r2SCAN gives BaAuZn2Ga intermetallic (I4mm, tetragonal) a formation energy of -0.5 eV per atom.